{"compound": "HfS2Se2Ti", "space_group": "Pm, #6", "system": "two-dimensional (2D) nanosheet, number of layers: 1", "method": "PET-OMat-S (machine-learned potential)", "remark": "doubtful: it includes the strain energy of another functional's geometry", "formation energy [eV/atom]": -1.3}